| Compound | Symmetry | Case | Method | Remark | Result |
|---|---|---|---|---|---|
| HfC | Fm-3m | slip by 1/6[-1-12] on (111) | DFT-r2SCAN | - | magnitude of the slip vector 1.895 Å |
| low-density a-InGaZnO4 model with ρ = 5.24 g·cm⁻³ | - | 24 Zn atoms, defect-free, quenched sample 7 | HSE06 on r2SCAN geometries | such values missed their lab check; a learned potential made the glass | mean absolute C_Q(⁶⁷Zn) (all sites) 23.8 MHz; average absolute ⁶⁷Zn NQCC (C_Q) across the 23 sites bonded to 4 O atoms 24.5 MHz |
| Hf0.5Zr0.5O2:Te (3.12 cat%) in the monoclinic P21/c phase | - | stress-free, one quasi-random Zr16Hf15TeO64 cell | DFT-r2SCAN | - | mean static dielectric constant at fixed strain 19.4; lowest principal static dielectric constant at constant strain 16.3; intermediate principal static dielectric constant (strain-clamped) 20.4; largest eigenvalue of the static dielectric tensor at fixed strain 21.7 |
| zirconium-doped wurtzite AlN (18.8% of the cation sites) with 6.25% compensating cation vacancies | - | stress-free, one quasi-random Al36Zr9N48 cell | r2SCAN+rVV10 | - | mean Bader net atomic charge on aluminum 2.50 e; mean Bader net atomic charge on zirconium 2.32 e; mean Bader net atomic charge on nitrogen -2.31 e |
| reaction CH3CH(CH3)NCHCHO* + O* → CH3CH(CH3)NCHCO* + OH* on the Ni(111) surface | - | - | harmonic transition-state theory on rev-vdW-DF2 | this method missed its lab check on barriers | base-10 logarithm of the per-site forward rate constant in s⁻¹ at 200 °C and unit coverages 2.1; base-10 logarithm of the per-site forward rate constant in s⁻¹ at 300 °C and unit coverages 4.0; base-10 logarithm of the per-site forward rate constant in s⁻¹ at 400 °C and unit coverages 5.4; base-10 logarithm of the per-site reverse rate constant in s⁻¹ at 300 °C and unit coverages 3.3 |
| rock salt Ga0.75Sc0.25N with compensating vacancies on 2.08% of the cation sites and compensating vacancies on 2.08% of the N sites | - | stress-free, one quasi-random Ga35Sc12N47 cell | DFT (LDA) | the same calculation in r2SCAN+rVV10 missed its lab check | energy difference from the wurtzite phase, E − E_wurtzite 359.5 meV per formula unit |
| Σ55 (9-52)[11-2] symmetric tilt grain boundary in bcc Nb | - | - | DFT-PBEsol | the same calculation in r2SCAN missed its lab check | grain boundary formation energy 1.348 J/m2 |
| N on O's site in amorphous In-Ga-Zn oxide (In:Ga:Zn = 1:2:1) | - | at an O site originally bonded to Zn at 1.93 Å, Zn at 1.94 Å, Zn at 2.01 Å, Ga at 2.02 Å | DFT-HSE06 | a learned potential made the glass; not checked against measurements, and a related check on crystals missed; one site in one model | charge-state transition level (+1/−1) referenced to the VBM 1.68 eV |
| a-HfF4 | - | top Hf atom (originally bonded to 6 F) carrying 2 NMe2 (the surface has 2 F fewer), 1.39 nm² cell | r2SCAN+rVV10 | one site of one small amorphous model | atoms-in-molecules (AIM) Bader charge of Hf 2.62 e; Q_Bader(ligands, total) -0.95 e; outward movement of the Hf atom 0.14 Å; bond length from the Hf atom to its nearest bonded surface atom 2.11 Å; residual coordination number of the Hf atom to the surface 4 |
| NH2-functionalized α-cristobalite SiO2(101) with 4.9 groups/nm² | - | reaction N-H* + Hf(NEtMe)4 → N-Hf(NEtMe)3* + HNEtMe (first ligand exchange), 1.63 nm² cell | RPBE//r2SCAN+rVV10 | r2SCAN+rVV10 missed its lab check on barriers; the surface is metastable, as it has a lower form | surface reaction barrier from the adsorbed reactant, E_act 1.19 eV; TS energy vs. separated reactants 1.83 eV; activation energy of the reverse reaction starting from the adsorbed products 0.41 eV; overall energy barrier including desorption (largest rise from any state to a later one) 1.83 eV |
| Si(100)-(2×1), with one H on each dimer atom | - | reacted SnCl4 (split into Cl3Sn (on Si) and Cl (on Si)), coverage 0.85 per nm² | r2SCAN on r2SCAN+rVV10 geometries | other products may be lower | vacuum level (VL) shift due to the adsorbate, referenced to the adsorbate-free surface 1.00 eV |
| GaEt3 adsorbed on Ru(0001), with a full layer of H in fcc hollows | - | coverage 0.99 per nm², intact | r2SCAN+rVV10 | - | E_def(surface) 0.00 eV; deformation energy of the adsorbate 0.03 eV; adsorbate-surface interaction energy relative to the deformed fragments -0.87 eV; adsorption energy contribution from nonlocal vdW correlation -0.65 eV |
| gas-phase dissociative electron attachment e⁻ + GaCl2(SMe) → GaCl(SMe)⁻ + Cl | - | - | PBE0-D3(BJ)//ωB97X-D3(BJ) | not checked against measurements | thermochemical threshold at 0 K 1.68 eV |
| pristine Cu(100) | - | ordered monolayer of the thiol C12H26S (R-SH → RS* + ½ H2, R = dodecyl), 4.51 molecules per nm², 2 per cell | rev-vdW-DF2 | this kind of calculation missed its lab check; without the metal adatoms that real thiolates bind; such changes were mostly too negative | overlayer-induced change in work function ΔW -1.91 eV |
| the reaction CO* → C* + O* on Rh(111) precovered with 6.0 CO per nm² | - | 1.01 nm² cell | harmonic transition-state theory on optB88-vdW//rev-vdW-DF2 | the same calculation in rev-vdW-DF2 missed its lab check on clean surfaces' barriers | lg(k_fwd/s⁻¹) at 200 °C -19.5; lg(k_fwd/s⁻¹) at 300 °C -14.1; lg(k_fwd/s⁻¹) at 400 °C -10.2; base-10 logarithm of the per-site reverse rate constant in s⁻¹ at 300 °C and unit coverages -0.7; log10 of the reactive uptake coefficient at 300 °C, excluding site blocking by the layer -14.0 |
| a-Al2O3 slab with 7.2 surface OH per nm² | - | reaction O-H* + MoCl5 → O-MoCl4* + HCl at a full inhibitor layer of butyl(dimethylamino)dimethylsilane (bound by SiMe2(nBu)(NMe2) + H* → SiC6H15* + C2H7N; 2.7 per nm²), 1.11 nm² cell | r2SCAN+rVV10 | not checked against measurements; one patch of a glass that a learned potential made; the slab has a lower form | reaction energy between isolated reactants and isolated products 1.46 eV |
| Re (rhenium) | P6_3/mmc, no. 194 | vacancy-mediated migration of silver, on Re's site, paired with a vacancy of Re | optB86b-vdW on r2SCAN geometries | not checked against measurements | migration barrier within the (001) plane 1.79 eV; E_m (3D), upper bound 2.02 eV; highest saddle-point energy for solute jumps, relative to the most stable solute–vacancy pair 1.45 eV; impurity–vacancy binding energy (positive if attractive) 0.24 eV |
| vapor-phase conversion of Co(CH2CHCH2)(CO)2 into CoH(CH2CHCH2)(OH)(CO)2 via H2O oxidative addition | - | - | transition-state theory with Eckart tunneling on r2SCAN-D4//ωB97X-D3(BJ) | the same calculation in ωB97M-V missed its lab check on rates; may be far slower at low pressure | common logarithm of the high-pressure limiting rate coefficient in cm³ molecule⁻¹ s⁻¹ at 100 °C -31.2; common logarithm of the high-pressure limiting rate coefficient in cm³ molecule⁻¹ s⁻¹ at 200 °C -27.5; common logarithm of the high-pressure limiting rate coefficient in cm³ molecule⁻¹ s⁻¹ at 300 °C -25.0; common logarithm of the high-pressure limiting rate coefficient in cm³ molecule⁻¹ s⁻¹ at 400 °C -23.2 |
| single Zn impurity atom in densified SiO2 glass | - | charge 0, mean over cells' lowest sites | r2SCAN+rVV10 on r2SCAN geometries | not checked against measurements; the glass is a bond-switching model | dissolution energy relative to bulk Zn 1.47 eV; E_sol (ref. free Zn atom) -0.22 eV |
| Al_Ti substitutional defect in amorphous TiN | - | mean over sites | DFT-r2SCAN | not checked against measurements; a learned potential made the glass; some hops differ from the host atom's; some hops don't start from their lowest state; sites were chosen for an easy hop of the host's atom | energy gained on bringing a Ti vacancy from far away to a neighbouring site 0.21 eV; E_a(vacancy hop) − E_a(Ti self-hop), from barrier difference minus vacancy binding -1.00 eV |
| gas-phase reaction Ta(OtBu)5 + NH3 → Ta(NH2)(OtBu)4 + tBuOH | - | - | PBE0-D3(BJ) | not checked against measurements; the saddle lies below the separated products; the barrier from the reactants' complex may be much higher | ΔH^‡ at 298 K for one step, referenced to isolated reactants 10.9 kJ mol⁻¹; entropy change from separated reactants to the transition state of one step (298 K, 1 bar) -171 J/(mol K) |
| wurtzite GaN with Mg on 16.7% of the cation sites and Si on 16.7% of the cation sites | - | (0001) film at -2% biaxial strain, one quasi-random Ga32Mg8Si8N48 cell | DFT-r2SCAN | not checked against measurements | clamped static relative permittivity perpendicular to the c axis 8.99; ε_33^S (static) 10.34 |
| Mo(110)-(2×1)-O (θ = 1/2, 3-fold hollow sites) | - | surface Mo atom (bonded to H, O and 10 Mo; 1.2 Å below the adsorbate-free surface's top heavy atom) beside reacted BuSH (split into C4H9S (on Mo) and H (on Mo)), coverage 0.89 per nm² | PBEsol ΔSCF on r2SCAN+rVV10 geometries | its lab check passed, but had no case like this; other products may be lower | Mo 3d5/2 BE (vs. E_F, one-point calibration to experiment) 228.02 eV; Mo 3d5/2 BE shift from the substrate signal 0.12 eV |
| intermetallic YMgCu4 | F-43m, no. 216 | - | r2SCAN + spin-orbit coupling | not checked against measurements | λ_ep 0.254; transport electron-phonon coupling constant λ_tr 0.255; ω_log 15.7 meV |
| Si dangling bond back-bonded to three O atoms near the interface of SiO2 on Si0.5Ge0.5(001) strained to Si | - | 3.6 Å into the amorphous SiO2 from interface 2, total charge +1, reaction: Si-H + H on an anion → bare Si + H2 | DFT-HSE06 | one path at one site in one model; this method missed its lab check | initial state (IS) energy with the zero set at the noninteracting neutral dangling bond, gas-phase H2 and Si0.5Ge0.5 valence-band-edge hole -0.24 eV; transition-state energy relative to an isolated neutral dangling bond, gas-phase H2 and a hole at the valence-band maximum of Si0.5Ge0.5 0.54 eV; product-state energy referenced to the neutral dangling bond alone, gaseous H2 and a hole at the valence band edge of Si0.5Ge0.5 0.20 eV |
| the gas-phase dissociative ionization e⁻ + C3F6 → CF3CCF2⁺ (rearranged) + F + 2 e⁻ | - | parent molecule: hexafluoropropene | PBE0-D3(BJ)//ωB97X-D3(BJ) | - | thermochemical threshold at 0 K 12.63 eV |
| gas-phase reaction SeH(vinyl) → SeH + vinyl | - | - | a collision-limit estimate on PBE0-D3(BJ) | not checked against measurements | common logarithm of an upper bound on the high-pressure-limit rate constant in s⁻¹ at 200 °C -15.8; common logarithm of an upper bound on the high-pressure-limit rate constant in s⁻¹ at 300 °C -10.0; common logarithm of an upper bound on the high-pressure-limit rate constant in s⁻¹ at 400 °C -5.8 |
| IrCl on Al/Ir-terminated IrAl(110) | - | - | rev-vdW-DF2 | - | d(Ir_ads–Al_surf), shortest 2.36 Å; minimum Ir-Ir bond length between adsorbate and surface 2.64 Å; intra-adsorbate Ir–Cl bond length 2.21 Å |
| rock-salt magnesium oxide | - | interstitial arsenic (As_{i}) diffusion, path: the lowest for long-range travel, charge +3 | DFT-r2SCAN | not checked against measurements | migration barrier E_m 1.90 eV; migration volume (positive if pressure raises the barrier) 4.1 Å³; minimum ∂E_m/∂ε_biax over orientations, (001) plane, tensile strain positive -259 meV/%; strain derivative of the migration barrier for biaxial strain in the (001) plane (tensile positive), maximum over orientations 41 meV/%; minimum strain derivative of the migration barrier over orientations, uniaxial stress along [110] (tensile strain positive) -157 meV/%; highest change in migration barrier per unit tensile strain over all orientations, uniaxial stress along [110] 19 meV/% |
| GSFE-curve midpoint (u/b = 0.5, b = 1/6[11-2]) on (111) in random fcc Cu0.917Ag0.083 | - | without segregation | PBEsol on r2SCAN geometries | not checked against measurements | gamma-surface energy (GSFE) 167 mJ/m² |
| Rh monomer on bare GaAs(110) | - | - | transition-state theory on rev-vdW-DF2 with r2SCAN+rVV10's prefactor | the same calculation in r2SCAN+rVV10 missed its lab check on barriers; it lies within the top layers, so is no ordinary adatom | per-path rate constant for hopping in the direction with the second-lowest barrier at 25 °C 3.2e-18 s⁻¹; per-path rate constant for hopping in the direction with the second-lowest barrier at 100 °C 3.1e-12 s⁻¹; per-path rate constant for hopping in the direction with the second-lowest barrier at 250 °C 2e-05 s⁻¹; per-path rate constant for hopping in the direction with the second-lowest barrier at 400 °C 0.12 s⁻¹ |
| second saddle point on the path by which water, aided by HF, cleaves the Si–Ge bond of the SiGe model compound Si(GeH3)(OH)2-GeH3 in aqueous solution | - | 3 further explicit waters, etchant at 1 mol/L, direct path with no adduct; at this point: 2 H transfers | B3LYP-D4/C-PCM | - | Si–Ge_LG distance (LG: leaving group) 4.128 Å; imaginary-mode frequency ν_i (magnitude) 1053 cm⁻¹ |